{"compound": "clean (111) surface of rhodium", "system": "band of the O-H stretch of OH bonded to three Rh (one mode per cell) at the reacting site after the step H2O → OH* + H* (H2O dissociates at a bond to H), computational cell 1.0 nm² in area", "method": "PBEsol", "remark": "the product may have lower forms", "mean length of the stretching bonds [Å]": 0.974}
{"compound": "gaseous Cr(C11H10)(CO)3 (C11H10 has SMILES C1=CC2CC1c1ccccc12)", "system": "from the crystal with space group Pna21, 4 formula units per primitive cell", "method": "rev-vdW-DF2", "dipole moment [D]": 6.54, "lowest harmonic wavenumber [cm-1]": 22, "mean Cr-C bond length [Å]": 2.086}
{"compound": "tantalum disilicide", "space_group": "P6_222, #180", "system": "nitrogen interstitial migration", "method": "r2SCAN", "remark": "not checked against measurements; a lower path may have been missed", "migration barrier for diffusion in three dimensions (without zero-point energy) [eV]": 1.18, "migration barrier for diffusion in three dimensions (with zero-point energy) [eV]": 1.15}
{"compound": "vapor-phase conversion of ZrH3Cl and AlH3 into ZrH4 and AlH2Cl by exchange of ligands", "method": "ωB97X-D3(BJ)", "Zr-Cl distance (reacting bond in the first reactant) [Å]": 2.31, "Zr-Cl Mayer bond order (reacting bond in the first reactant)": 1.12, "Hirshfeld charge on the Zr in the first reactant [e]": 0.70, "Al-H distance (reacting bond in the second reactant) [Å]": 1.59, "Al-H Mayer bond order (reacting bond in the second reactant)": 0.95, "Hirshfeld charge on the Al in the second reactant [e]": 0.49}
{"compound": "the reaction SiH2Cl2* → SiH2Cl* + Cl* on Si-terminated PtSi(011) (axes b < a < c) precovered with 5.1 F per nm²", "system": "1.58 nm² cell", "method": "r²SCAN+rVV10//rev-vdW-DF2", "remark": "not checked against measurements; the surface itself rearranges; the layer rearranges into a higher form than its reference, and a lower one may exist", "reaction energy (each species adsorbed separately) [eV]": 0.95}
{"compound": "HF2⁻-induced splitting of the Si–Si linkage in SiH2(OH)-SiH3 (a molecular model of silicon) in water with NH4⁺ present", "system": "1 M pre-complexed etchant, +3 explicit H2O, associative route", "method": "r²SCAN-D4/SMD//B3LYP-D4", "remark": "this method missed its lab check; the change with temperature is unreliable; rough, as its top isn't a saddle", "log10 of the Eyring rate per bond in s⁻¹ (80 °C, 1 mol/L of preassociated etchant)": 1.0}
{"compound": "Al8SbAs7", "space_group": "F-43m, #216", "system": "Ga_Al center, ordered alloy, 16e Wyckoff site, mixed As3Sb1 coordination shell, average bond length 2.49 Å", "method": "r²SCAN with HSE06 band edges", "only stable charge [e]": 0.00}
{"compound": "Ga dangling bond (backed by two As and one O) with an added S near the Al2O3/cation-terminated In0.5Ga0.5As(001) interface", "system": "depth 0.4 Å in In0.5Ga0.5As from interface 1, upper cation-terminated In0.5Ga0.5As(001)/Al2O3 interface", "method": "HSE06", "remark": "one site in one model; the passivant also bonds to other atoms; this method missed its lab check", "isotropic S-33 hyperfine coupling of the atom with the most spin (charge state 0) [MHz]": 46.0}